wurtzite cadmium sulfide, ε_biax = +4.5% in the (0001) plane by Stillinger-Weber (force field) -> energy relative to the unstrained cell 40.22 meV/atom, mean in-plane stress, positive in tension 5.427 GPa
Cs5AgI4 (I4/mmm, no. 139) by PET-MAD-S 1.6 (machine-learned potential) -> lowest optical phonon at the zone centre (negative if imaginary) 11.50 cm⁻¹